Task: estimate the B2GP-PLYP-D3(BJ)//ωB97X-D3(BJ) result for gaseous SiF(NH3)⁻ (triplet, in loosely held pieces, anion of: amminefluorosilicon) (remark: the singlet is spin-contaminated, so the true gap is probably about twice this).
Answer: ΔE(triplet → singlet) excluding zero-point energy 0.22 eV

Task: estimate the B2GP-PLYP-D3(BJ)//ωB97X-D3(BJ) result for gaseous TiMe3⁻ (triplet, anion of: trimethyltitanium) (remark: the singlet is spin-contaminated, so the true gap may differ much; a ground state's spin is unsure).
Answer: ΔE(triplet → singlet) excluding zero-point energy 0.19 eV

Q: What does B2GP-PLYP-D3(BJ)//ωB97X-D3(BJ) give for gaseous Ti(OEt)⁻ (triplet, anion of: ethoxotitanium) (remark: the singlet is spin-contaminated, so the true gap is probably about twice this)?
A: The ΔE(triplet → singlet) excluding zero-point energy is 0.44 eV.

Q: What does r2SCAN-D4//ωB97X-D3(BJ) give for gaseous CrO2Br⁻ (triplet, anion of: bromodioxochromium) (remark: the singlet is spin-contaminated, so the true gap is probably about twice this)?
A: The ΔE(triplet → singlet) excluding zero-point energy is 0.23 eV.

Q: What does r2SCAN-D4//ωB97X-D3(BJ) give for gaseous WCp(CO)⁺ (triplet, cation of: carbonyl(cyclopentadienyl)tungsten) (remark: the singlet is spin-contaminated, so the true gap is probably about twice this)?
A: The ΔE(triplet → singlet) excluding zero-point energy is 0.31 eV.

Task: estimate the B2GP-PLYP-D3(BJ)//ωB97X-D3(BJ) result for gaseous RhF(OH)⁻ (triplet, anion of: fluoro(hydroxo)rhodium) (remark: the singlet is spin-contaminated, so the true gap is probably about twice this).
Answer: ΔE(triplet → singlet) excluding zero-point energy 0.48 eV

Q: What does ωB97M-V//ωB97X-D3(BJ) give for gaseous Se(SiMe3)⁺ (triplet, cation of: (trimethylsilyl)selenium) (remark: the singlet is spin-contaminated, so the true gap is probably about twice this)?
A: The ΔE(triplet → singlet) excluding zero-point energy is 0.39 eV.

Q: What does r2SCAN-D4//ωB97X-D3(BJ) give for gaseous Ni(MeCp)H (name: hydrido(methylcyclopentadienyl)nickel) (remark: the singlet is spin-contaminated, so the true gap is probably about twice this)?
A: The ΔE(triplet → singlet) excluding zero-point energy is 0.31 eV.